DFT results

1. nitrogen substituting for oxygen in amorphous indium gallium zinc oxide (In:Ga:Zn = 4:2:3), O site originally coordinated by three In at 2.05, 2.10 and 2.11 Å, Fermi level at the CBM, relative to ½N₂ and ½O₂: HISS (remark: a learned potential made the glass; not checked against measurements, and a related check on crystals missed; one site in one model) ΔEf (charge +1) 6.30 eV, ΔEf (charge -1) 4.30 eV
2. CH3CC(O)CHC adsorbed on Ru(0001): RPBE//rev-vdW-DF2 (remark: the same calculation in rev-vdW-DF2 missed its lab check) E_form (ref. CH₄(g), H₂O(g), H₂(g)) 6.66 eV
3. Al(CH₃)₂(ads) on NiAl(110) (Al/Ni-terminated, precovered with Cp at 2.4 × 10¹⁴ cm⁻²), slab cell with a surface area of 1.64 nm²: rev-vdW-DF2 (remark: this method missed its lab check on clean surfaces; the search may have missed a lower arrangement of the layer) formation energy referenced to solid Al and gas-phase CH₄ and H₂ 0.25 eV
4. O interstitial in amorphous InGaZnO₄, at a site where it rests at charge 0 as a peroxide ion, with O bonded to Ga at 1.86 Å, and O bonded to Zn at 2.01 Å, In at 2.15 Å, Fermi level at the conduction band minimum, against ½O2: r²SCAN (remark: a learned potential made the glass; not checked against measurements, and a related check on crystals missed; a single hole may be bound too weakly; one site in one model) ΔEf (charge -1) 0.11 eV